Computed values

crystal; space group; functional; remark; result
TlSe-type TlS; -; DFT (LDA); doubtful; "isotropic shear modulus μ (Hill approximation) 15.58 GPa; VRH-averaged elastic modulus E 41.02 GPa; stiffness matrix element C11 57.95 GPa; stiffness matrix element C12 20.97 GPa; stiffness matrix element C13 23.26 GPa; stiffness matrix element C33 91.95 GPa"
Ge6SSe3Te2; Cm, #8; DFT-PBEsol; -; "isotropic shear modulus μ (Hill approximation) 31.70 GPa; VRH-averaged elastic modulus E 77.47 GPa; Poisson's ratio (Voigt–Reuss–Hill average) 0.222; polycrystalline P-wave velocity 3.919 km/s; polycrystalline shear wave velocity 2.343 km/s"
NiFe2; Fm-3m, #225; MACE-MPA-0 (machine-learned potential); -; "isotropic shear modulus μ (Hill approximation) 15.91 GPa; VRH-averaged elastic modulus E 45.68 GPa; stiffness matrix element C11 148.6 GPa; stiffness matrix element C12 104.0 GPa; stiffness matrix element C44 12.65 GPa"
Ta2VOs; Fm-3m, #225; PET-OMat-S (machine-learned potential); -; "isotropic shear modulus μ (Hill approximation) 93.67 GPa; VRH-averaged elastic modulus E 248.8 GPa; stiffness matrix element C11 390.2 GPa; stiffness matrix element C12 166.6 GPa; stiffness matrix element C44 83.23 GPa; Poisson's ratio (Voigt–Reuss–Hill average) 0.328"